Simulation summary

lithium nickel phosphide LiNi₂P₂ (I4/mmm, #139), (001)-plane biaxial strain: +4.5% by DFT (PBEsol) (remark: without LO-TO splitting) => highest zone-center phonon frequency 452 cm-1
PbCdSn2Se4 (Pmmm) by DFT (PBEsol) (remark: without LO-TO splitting) => highest zone-center phonon frequency 143 cm-1